With a learned potential, we obtain for amorphous Ge20Ga12Se68 a density of 4.194 g/cm³, a number density of 32.98 atoms/nm³ and a mean coordination of 2.714.